Calculated properties

With PET-OMat-S (machine-learned potential), we obtain for vanadium boride (V3B4) [Immm, #71] (-2% [100] uniaxial strain) a total energy per atom referenced to zero strain of 6.135 meV/atom and a tension-positive uniaxial stress of -11.42 GPa.
With DFT-r2SCAN, we obtain for SnPbGe3Si3 [Pm] (+1.6% biaxial strain in the (001) plane, other dimensions held) a total energy per atom referenced to zero strain of 6.238 meV/atom and a ⟨σ∥⟩ (tension positive) of 2.348 GPa.
Calculations on In2Ga3P3As2 [R3m, #160] ((11-20) in-plane biaxial strain of +1.5%, no out-of-plane cell relaxation) with MACE-MPA-0+D3(BJ) (machine-learned potential) yield a total energy per atom referenced to zero strain of 5.421 meV/atom and a ⟨σ∥⟩ (tension positive) of 2.381 GPa.
Calculations on anticotunnite lithium oxide ((001)-plane biaxial strain: -2.4%) with PET-OMAD-S (machine-learned potential) yield a total energy per atom referenced to zero strain of 4.936 meV/atom and a ⟨σ∥⟩ (tension positive) of -4.594 GPa.
With MACE-MPA-0 (machine-learned potential), we obtain for TiO2-II [Pbcn] (-1% biaxial strain in the (001) plane) a total energy per atom referenced to zero strain of 2.041 meV/atom and a ⟨σ∥⟩ (tension positive) of -3.147 GPa.
Calculations on Mg2ZnO3 [P-6m2] (+2% biaxial strain in the (0001) plane, other dimensions held) with rigid-ion Morse (force field) yield a total energy per atom referenced to zero strain of 8.470 meV/atom and a ⟨σ∥⟩ (tension positive) of 5.723 GPa.
With optB88-vdW, we obtain for Sr5Se4Te [Immm, #71] (+3.6% strain along the [001] axis, no transverse cell relaxation) a total energy per atom referenced to zero strain of 9.768 meV/atom and a tension-positive uniaxial stress of 2.639 GPa.
With BLYP, we obtain for magnesium zinc oxide (MgZnO2) [P-4m2, #115] (+1% [001] uniaxial strain) a total energy per atom referenced to zero strain of 0.299 meV/atom and a tension-positive uniaxial stress of 0.753 GPa.
With PET-MAD-S 1.6 (machine-learned potential), we obtain for barium tungsten oxide (Ba2WO5) [Pnma, #62] (+3% strain along the [001] axis, no transverse cell relaxation) a total energy per atom referenced to zero strain of 6.049 meV/atom and a tension-positive uniaxial stress of 4.028 GPa.
Calculations on BeZn4S3Te2 [R3m] (+1% biaxial strain in the (10-10) plane) with DFT-PBEsol yield a total energy per atom referenced to zero strain of 1.588 meV/atom and a ⟨σ∥⟩ (tension positive) of 1.172 GPa.
Calculations on Al3PAs2 [I-4m2, #119] ((110)-plane biaxial strain: -0.8%) with PET-OMat-S+D3(BJ) (machine-learned potential) yield a total energy per atom referenced to zero strain of 1.028 meV/atom and a ⟨σ∥⟩ (tension positive) of -0.936 GPa.
Calculations on intermetallic BaMgZnGa2 [I-4m2, #119] (+1% [110] uniaxial strain) with MACE-MPA-0 (machine-learned potential) yield a total energy per atom referenced to zero strain of 0.318 meV/atom and a tension-positive uniaxial stress of 0.424 GPa.